First-principles data

## PBr3 (R-3)
r2SCAN+D4 results
net magnetic moment: 0.0 μB/atom

## hexagonal LaRh$_{3}$Ga$_{2}$ (P6/mmm)
GGA-PBEsol results
formation energy: -0.8 eV/atom

## Rb5I4Br (P-6m2)
r2SCAN+rVV10 results
volume: 47 Å³/atom

## monoclinic CuFe$_{2}$O$_{4}$ (C2/c)
r2SCAN+rVV10 results
largest atomic moment: 3.76 μB
magnetisation: 0.16 T
lead of parallel spins over the best other order: -219 meV per magnetic atom
experiment: CuFe2O4 (phase not stated): saturation magnetisation 0.17 T (298 K)